r2SCAN+rVV10 run on Ni2MoS5 (P2/m) finished: calculated band-gap energy = 0.00 eV
r2SCAN run on GdY₃COCl₄ (P3m1) finished: enthalpy of formation = -2.25 eV per atom
anisotropic Eliashberg theory in r2SCAN run on ThZr₅Ni₂ (Amm2) finished: r2SCAN superconducting critical temperature from the anisotropic Eliashberg equations = 9.6 K
r2SCAN+rVV10 run on TiGeMoS₄ (P3) finished: total magnetic moment per atom = 0.00 μB/atom
r2SCAN run on Sr₂Cu₂IrO₅ (P2/m) finished: calculated band-gap energy = 0.00 eV
r2SCAN+rVV10 run on CuPtMo₂S₆ (P2/m) finished: enthalpy of formation = -0.69 eV per atom
HSE06 run on K3SrV3O3H9F23 (P3) finished: enthalpy of formation = -2.46 eV per atom
r2SCAN run on LiTi₂VN₄ (I4̄m2) finished: largest site-resolved magnetic moment = 0.86 μ_B, magnetization = 0.00 T, unsigned degree of spin polarisation at EF = 0.00 %
r2SCAN run on Ba8Ca4Ru4Sb13 (P-1) finished: density = 5.67 g/cm³, E_coh = 3.78 eV per atom, electronic density of states at the Fermi level N(EF) = 0.373 per eV per atom
r2SCAN run on Na₆BaI₈ (Fm3̄m) finished: enthalpy of formation = -1.57 eV per atom
PBEsol run on MgCoN (P42/mmc) finished: enthalpy of formation = -0.34 eV per atom
r2SCAN+U run on CuPdO2 (I41/amd) finished: modulus of rigidity = 33 GPa, Young modulus = 94 GPa